DFT results

* PbCaF4 (space group P4/mmm, tetragonal): PET-MAD-S 1.6+D3(BJ) (machine-learned potential) energy of formation -3.43 eV per atom
* Al8Si (space group I4/mmm, tetragonal): PBEsol+D3(BJ) (remark: doubtful: it includes the strain energy of another functional's geometry) energy of formation 0.02 eV per atom
* Ca2Zn2SeTe3 (space group Cm): r2SCAN energy of formation -1.16 eV per atom
* NaZn2GaO4 (space group I-42m, tetragonal): HSE06 energy of formation -1.71 eV per atom